First-principles data

| crystal | space group | theory | result | experiment |
|---|---|---|---|---|
| cesium nickel palladium fluoride CsNiPdF6 | C2, monoclinic | r2SCAN+U | magnetic moment on the nickel atom 1.74 Bohr magnetons; magnetic moment on the palladium atom 0.62 Bohr magnetons | - |
| lanthanum cobalt iridium oxide La2CoIrO6 | P21/c, monoclinic | r2SCAN+U | magnetic moment on the cobalt atom 2.60 Bohr magnetons; magnetic moment on the iridium atom 0.49 Bohr magnetons | - |
| LiPbPuCl6 | P-31c | r2SCAN+rVV10 | magnetic moment on the plutonium atom 4.70 Bohr magnetons | - |
| RbNpF6 | R-3 | r2SCAN+U | magnetic moment on the neptunium atom 1.78 Bohr magnetons | - |
| sodium chromium fluoride Na2CrF4 | P21/c, monoclinic | r2SCAN+U | magnetic moment on the chromium atom 3.09 Bohr magnetons | - |
| MnFe3Co8Ga4 | R-3m | r2SCAN meta-GGA | magnetic moment on the manganese atom 3.06 Bohr magnetons | - |
| Ti5Mn4Fe | P4/mmm | r2SCAN meta-GGA | magnetic moment on the iron atom 1.55 Bohr magnetons | - |
| copper magnesium gallium sulfide Cu2MgGaS4 | I-42m, tetragonal | r2SCAN meta-GGA | magnetic moment on the copper atom 0.17 Bohr magnetons; magnetic moment on the sulfur atom 0.05 Bohr magnetons | - |
| C6H12CuN2O8 | Fdd2, orthorhombic | r2SCAN+rVV10 | magnetic moment on the copper atom 0.70 Bohr magnetons | - |
| yttrium nickel silicide Y2NiSi2 | C2/m, monoclinic | r2SCAN meta-GGA | magnetic moment on the nickel atom 0.03 Bohr magnetons | - |
| FrEuPS4 | P21/m | r2SCAN+rVV10 | magnetic moment on the europium atom 6.84 Bohr magnetons | - |
| thallium neptunium chloride TlNp2Cl7 | C2/m, monoclinic | r2SCAN+U | magnetic moment on the neptunium atom 3.70 Bohr magnetons | - |
| Ti2Fe2RuIrGa2 | P-4m2, tetragonal | r2SCAN meta-GGA | magnetic moment on the ruthenium atom 0.03 Bohr magnetons | - |
| potassium chromium plutonium selenide K3CrPu2Se6 | C2/m, monoclinic | r2SCAN+rVV10 | magnetic moment on the chromium atom 3.12 Bohr magnetons; magnetic moment on the plutonium atom 4.81 Bohr magnetons | - |
| niobium chromium manganese boride Nb2CrMn5B2 | P4/mbm, tetragonal | r2SCAN meta-GGA | magnetic moment on the niobium atom -0.45 Bohr magnetons; magnetic moment on the chromium atom -2.28 Bohr magnetons; magnetic moment on the boron atom -0.16 Bohr magnetons | - |
| Ni2Rh | C2/c | r2SCAN meta-GGA | magnetic moment on the rhodium atom 0.89 Bohr magnetons | - |
| Zr4CoP | P4/mcc | r2SCAN meta-GGA | magnetic moment on the zirconium atom 0.04 Bohr magnetons; magnetic moment on the cobalt atom -0.28 Bohr magnetons | - |
| K3Ca4F12 | Im-3 | r2SCAN meta-GGA | magnetic moment on the fluorine atom 0.08 Bohr magnetons | - |
| silver nickel rhodium oxide Ag2Ni2RhO6 | C2/m, monoclinic | r2SCAN+U | magnetic moment on the silver atom -0.08 Bohr magnetons; magnetic moment on the nickel atom 1.20 Bohr magnetons; magnetic moment on the rhodium atom -0.50 Bohr magnetons | - |
| YbSn(PO4)2 | C2/c, monoclinic | r2SCAN meta-GGA | magnetic moment on the ytterbium atom 0.18 Bohr magnetons | - |
| cesium tin vanadium fluoride CsSn2VF8 | P-1, triclinic | r2SCAN+U | magnetic moment on the vanadium atom 1.54 Bohr magnetons | - |
| RbPuSn2Br8 | P-1 | r2SCAN+U | magnetic moment on the plutonium atom 4.81 Bohr magnetons | - |
| Mn3Sn | Pmmn | r2SCAN meta-GGA | magnetic moment on the tin atom -0.06 Bohr magnetons | - |
| C12H36Cl2P4W | I-42m, tetragonal | r2SCAN+rVV10 | magnetic moment on the tungsten atom 1.03 Bohr magnetons; magnetic moment on the chlorine atom 0.08 Bohr magnetons | - |
| potassium cadmium chromium chloride K2CdCrCl6 | P21/c, monoclinic | r2SCAN+U+rVV10 | magnetic moment on the chromium atom 3.46 Bohr magnetons | - |
| MnPd4Au4 | I4/mmm | r2SCAN meta-GGA | magnetic moment on the manganese atom 4.30 Bohr magnetons; magnetic moment on the palladium atom 0.08 Bohr magnetons; magnetic moment on the gold atom 0.03 Bohr magnetons | - |
| Ba2SrAg | Cmcm | r2SCAN meta-GGA | magnetic moment on the strontium atom 0.04 Bohr magnetons | - |
| francium silver plutonium bromide Fr2AgPuBr6 | Fm-3m, cubic | r2SCAN+rVV10 | magnetic moment on the plutonium atom 4.79 Bohr magnetons | - |
| potassium iron bromide K6FeBr8 | I4/mmm, tetragonal | r2SCAN+U+rVV10 | magnetic moment on the iron atom 3.69 Bohr magnetons | - |
| Cs2NaGdCl6 | Fm-3m | r2SCAN+rVV10 | magnetic moment on the gadolinium atom 6.94 Bohr magnetons | - |
| francium plutonium chloride FrPu2Cl6 | C2/m, monoclinic | r2SCAN+U | magnetic moment on the plutonium atom 5.12 Bohr magnetons | - |
| intermetallic FePd3 | I4/mmm, tetragonal | r2SCAN meta-GGA | magnetic moment on the iron atom 3.56 Bohr magnetons | FePd3 (Cu3Au type, Pm-3m): ordered moment = 2.7 μB (for Fe) |